DFT-HSE06 gives Tl$_3$Cd$_8$In$_2$Te$_5$F$_{11}$ (space group No. 115) (carriers: holes) a smallest principal hole effective mass (HSE06) of 0.65 m₀, an assured valence-band density of states effective mass at the HSE06 level of 1.96 m₀, a N$_v$*K* for holes (HSE06) of 4.8, an assured hole Fermi surface complexity factor (HSE06) of 1.7 and a min[E$_{VB1}$(k) − E$_{VB2}$(k)] for the top two valence bands near the VBM (HSE06) of 0.14 eV.